DFT results

Formula; System; Method; Remark; ΔH_rxn(298 K) [eV]
reaction Mo((CH3)3CN)2(N(CH3)2)2(g) + 5 chd(g) → Mo(s) + 5 cyclo[CH2CH2CH2CH2CHCH](g) + 2 CH3C(CH2)CH3(g) + 4 HCN(g); chd: 1,3-cyclohexadiene; ωB97M-V with measured sublimation enthalpies; this method missed its lab check; -0.43
reaction IrCp(CO)2(g) + 1/2 CH3CH(CH3)OH(g) → Ir(s) + CpH(g) + 1/2 CH3C(CH2)OH(g) + 2 CO(g); -; ωB97M(2) with measured sublimation enthalpies; the same calculation in ωB97M-V missed its lab check; 2.14
reaction 11/2 AlH3(N(CH3)3)(g) + TaCl5(g) → Al3Ta(s) + 5/2 AlHCl2(g) + 11/2 N(CH3)3(g) + 7 H2(g); -; ωB97M-V with measured sublimation enthalpies and rev-vdW-DF2's formation energy of the solid; this method missed its lab check; -1.59
the reaction 1/2 [RhCl(CO)2]2(g) + 1/6 (CH3)2NNH2(g) → Rh(s) + 1/3 HCN(g) + 2 CO(g) + HCl(g); -; ωB97M(2) with measured sublimation enthalpies; the same calculation in ωB97M-V missed its lab check; 1.43